First-principles data

## (0001)-oriented wurtzite Zn0.67Mg0.33O between short-circuited vanadium-terminated VN(111) electrodes, monodomain film with 8 cation planes, chemically ordered with the minority cation in zigzag chains, lattice mismatch taken up by straining the rocksalt VN
PBEsol on r2SCAN+rVV10 geometries results
remark: the same calculation in r2SCAN+rVV10 missed its lab check; an electrode reconstructed; an interface reacted; carriers spilled into the film in r2SCAN+rVV10, so barriers and fields reflect a pinned band edge, not the interface; includes any change in the interface's bonding
change in the electron barrier on polarization switching (pointing away from the electrode minus toward it): -1.34 eV